formula	symmetry	case	theory	result	observed
C8 Mo1 Si7	I-4m2	-	r2SCAN	lattice parameter along the a axis 6.258 Å; unit-cell edge length c 8.848 Å	-
Cu4 Zn3	I4/mmm	Mg-on-Zn substitution (next to 6 Cu and 8 Zn), 1 in 15	r2SCAN	lattice parameter along the a axis 2.964 Å; unit-cell edge length c 19.93 Å; average distance from the dopant site to its 14 nearest neighbors 2.771 Å; change in cell volume per atom 1.109 %	-
delta-Al3Ni2	-	-	r2SCAN	lattice parameter along the a axis 4.007 Å; unit-cell edge length c 4.863 Å	a = 4.036, c = 4.9 Å (Ni2Al3 type)
Heusler FeCo2Ga	-	Hg-on-Ga substitution, 1 in 8	PBEsol	lattice parameter along the a axis 5.669 Å; average distance from the dopant site to its 8 nearest neighbors 2.546 Å; change in cell volume per atom 1.703 %	-